Calculated properties

A (10-1)-oriented surface of monoclinic ordered SiTe0.5S1.5 (C2) was studied in r2SCAN+rVV10, where its E_surf equals 0.70 J/m^2. Within r²SCAN, a (10-11)-oriented surface of hexagonal rhenium osmium carbide (Re2OsC) (P-6m2) is found to have an E_surf of 3.78 J/m^2. orthorhombic Cl1 In1 O3 Se1 (Pnma) was studied in DD-r2SCANH with spin-orbit coupling, where its calculated Eg equals 5.52 eV. trigonal copper indium gallium oxide (Cu2InGaO4) (P-3m1) was studied in r²SCAN, where its calculated minimum direct band gap equals 1.48 eV. Within r²SCAN, monoclinic Be1 Ga2 Ge1 N4 (Pc) is found to have a lattice contribution to the thermal conductivity at 300 K, maximized over direction (Boltzmann equation, r2SCAN functional) of 70.24 W/(m K) and a r2SCAN gain in phonon thermal conductivity at 300 K with all elements monoisotopic of 11.5 %. Within r²SCAN, ZnBe31O32 (P-4m2) is found to have a compression modulus of 222 GPa. Within r²SCAN, orthorhombic platinum germanide (PtGe4) (Ccce) is found to have a calculated Eg of 0.00 eV. Within optB86b-vdW, monoclinic ordered Ge0.75Si0.25S2 (Cc) is found to have a theoretical density of 2.87 g/cc and an energy above the convex hull of competing phases of 20 meV atom⁻¹. monoclinic copper silver phosphide (CuAgP4) (Pc) was studied in r²SCAN, where its magnetization M equals 0.00 Bohr magnetons per atom. orthorhombic cobalt nickel phosphide (CoNiP4) (P2_12_12) was studied in PBEsol, where its compression modulus equals 174 GPa. hexagonal sodium yttrium sulfide (NaY2S3) (P6_3/mmc) was studied in r²SCAN, where its root mean square Fermi velocity equals 4.09 10⁵ m/s, its ħω_p,a equals 3.10 eV, its b-axis plasma energy ħω_p equals 3.10 eV and its plasma frequency ωp along c equals 0.88 eV. Within r2SCANh, Bi12SiO20 (I23) is found to have a magnetization M of 0.00 Bohr magnetons per atom. A (10-1)-oriented surface of monoclinic chromium titanium oxide (Cr2TiO5) (C2/c) was studied in r2SCAN+U, where its IP equals 6.07 eV. Within r2SCAN, Reuss's bound at 300 K, tetragonal Ga1 O4 Sb1 (I4_1md) is found to have a BR (300 K, r2SCAN) of 201.9 GPa. A (210)-oriented surface of triclinic B1 F6 P1 (P1) was studied in r2SCAN+rVV10, where its E_surf equals 0.10 J/m^2. Within LDA, hexagonal Sc2Os3Al intermetallic (P6_3/mmc) is found to have a compression modulus of 217 GPa. Within PBEsol, with HSE06's band energies, orthorhombic ordered Ge0.125Si0.875C (Pmm2) (carriers: both) is found to have a μn from full matrix elements, maximum over axes of 2100 cm² V⁻¹ s⁻¹, an n-type weighted mobility μn(md*/m0)^(3/2) of 760 cm² V⁻¹ s⁻¹, an electron transport relaxation time τe of 330 fs, a magnitude of the Seebeck coefficient at an electron concentration of 10¹⁸ cm⁻³ in that model of 390 μV/K, a percentage of n-type resistivity due to acoustic-phonon scattering, rounded to the nearest 5% of 25 % and an electron density-of-states effective mass (HSE06) of 0.55 m_e. Within a fit to the RPA's screening (on r2SCAN's bands), triclinic Be1 Cs8 O16 Ti4 Zn3 (P1) is found to have an inverse screening radius of 1.31 Å⁻¹. AgGaTe2 (I-42d) was studied in DD-r2SCANH with spin-orbit coupling, where its calculated Eg equals 1.11 eV. Experiment gives it a band gap of 1.32 eV (chalcopyrite, 300 K). triclinic Al11 N1 O15 (P1) was studied in HSE06, where its theoretical density equals 3.70 g/cc and its energy above the convex hull of competing phases equals 51 meV atom⁻¹. Within r²SCAN, rhombohedral Ge4 Mo3 N9 (R3m) is found to have an Ep,mid/Ep,max of the three principal plasma energies of 1, an integrated solar absorptance A_sol of an optically flat surface of 69 %, a visible light transmittance of a film 200 nm thick of 2 %, a Q_LSP (−ε′/ε″) at 555 nm of 0.00, a reflectance at 555 nm of 29 % and an absolute reflectance anisotropy between polarizations at 555 nm of 2 points. Within r2SCAN with independent particles and HSE06's gap, at long wavelengths, Tl4CdNb2O8 (C2) is found to have a long-wavelength birefringence in the independent-particle approximation of 0.124 and a long-wavelength refractive index (IPA) of 2.07. Within r²SCAN, a (100)-oriented surface of A15 Ta3Ge is found to have an E_surf of 2.39 J/m^2. Within HSE06 with independent particles, Bi2FeCrO6 (R3) (wavelength: 193) is found to have a linear absorption coefficient at a wavelength of 193 nm from HSE06 hybrid-functional bands of 84.43 per μm, an electronic dielectric constant ε∞ (HSE06, IPA) of 5.71 and a Vd (HSE06 bands) of 11.2. A (100)-oriented surface of gamma-GeTe was studied in r2SCAN+rVV10, where its E_surf equals 0.29 J/m^2. Within r2SCAN, with independent particles, La6TiRu2N9 (Immm) (gap: HSE06, wavelength: 248, period: 100, width: 30, height: 150) is found to have an optical constant n of the film at a wavelength of 248 nm of 2.50 and an extinction coefficient κ of the film at a wavelength of 248 nm of 1.28. tetragonal magnesium beryllium selenide (MgBeSe2) (I-42d) (temperature: 300) was studied in HSE06, where its c-axis κl at T = 300 K obtained by solving the BTE at the HSE06 level equals 17.34 W/(m K). Within r2SCAN+rVV10, the (001) surface of Cs3AsTe3 (C2/c) (remark: perhaps lowered by a distortion) is found to have an E_surf of 0.30 J/m^2. Within r²SCAN, a (100)-oriented surface of tetragonal Be1 Ge1 N2 (P4_12_12) is found to have an E_surf of 1.49 J/m^2. Within r²SCAN, orthorhombic palladium sulfide (PdS2) (Pnnm) is found to have a calculated minimum direct band gap of 1.00 eV. monoclinic As9 Si13 (P2/m) was studied in HSE06, where its calculated minimum direct band gap equals 1.64 eV. orthorhombic Pd2PtHgIn2 intermetallic (Pmc2_1) was studied in r²SCAN, where its volume per atom equals 17.6 Å^3/atom.